First-principles data

3R-MoSSe (space group R3m)
functional: r2SCAN+rVV10
remark: doubtful: it includes the strain energy of another functional's geometry
E_f: -0.89 eV/atom

cubic PbZrO3 (space group Pm-3m), started as Pmmm
functional: PBE
E_f: -2.44 eV/atom

Li7Cu2N3 (space group R-3m)
functional: r2SCAN
E_f: -0.37 eV/atom

Cd2Zn2S3Te (space group P3m1)
functional: PBE+D3(BJ)
E_f: -0.57 eV/atom

Ti3Nb2N5 (space group R-3m)
functional: PBE
remark: doubtful: it includes the strain energy of another functional's geometry
E_f: -1.43 eV/atom

RbScHf2O6 (space group Amm2)
functional: r2SCAN
E_f: -3.43 eV/atom

FePt2Ni (space group P4/mmm)
functional: PBE
E_f: -0.22 eV/atom

Co3Pd2Ni2 (space group R3m)
functional: PBE
E_f: 0.08 eV/atom